First-principles data

HSE06 gives an antimony substitutional on bismuth in hexagonal BiBaLi (P63/mmc, no. 194) (substitution level 1/8) (remark: doubtful: it includes the strain energy of another functional's geometry) a ΔE_sub of -0.3 eV. r²SCAN predicts that an indium substitutional on silicon in monoclinic Cu2SiS3 (substitution level 1/6) has a ΔE_sub of 0.3 eV. PBEsol predicts that rhombohedral SnPdSe2 (R-3m, no. 166) has a formation energy of -0.3 eV per atom. HSE06 gives orthorhombic Sr4PSe2 (Cmcm, no. 63) an electronic density of states near the Fermi level (within about 0.4 eV) of 0.377 states/eV per atom. HSE06+D3 gives a 2D form of rhombohedral ZrSHCl (R3m, no. 160) (2-layer stack) (remark: doubtful) an ionization potential (IP) of 7.3 eV. HSE06 predicts that a (001)-oriented surface of orthorhombic CoV11 (Immm, no. 71) (12.3-Å-thick slab) (remark: doubtful: it includes the strain energy of another functional's geometry) has a surface energy of 2.9 J/m2. r²SCAN+D3(BJ)-ATM+SOC predicts that a neutral vacancy on the copper sublattice in monoclinic Sn7Cu2Sr3 (P2/m, no. 10) (cell size N_atoms = 24) has an electronic density of states near the Fermi level (within about 0.4 eV) of 0.404 states/eV per atom. r²SCAN gives La2Pd3CuAl4 (P-4m2) an electronic density of states near the Fermi level (within about 0.4 eV) of 0.684 states/eV per atom. r²SCAN+SOC gives a neutral Lu interstitial in LuPdSn (P31m) (27-atom cell) an electronic density of states near the Fermi level (within about 0.4 eV) of 0.370 states/eV per atom. r²SCAN predicts that a (10-10)-oriented surface of hexagonal ZnTi6Te2 (P-62m, no. 189) (12.2-Å-thick slab) has a surface energy of 1.4 J/m2. MS-PBEl gives a neutral oxygen interstitial in tetragonal LiOH (P4/nmm, no. 129) (cell size N_atoms = 48) a theoretical maximum gap around the Fermi energy of 4.558 eV and a theoretical occupied-unoccupied gap of 4.558 eV. SOGGA gives orthorhombic SnNiPt5Pd (Pmmm, no. 47) a formation energy of -0.2 eV per atom.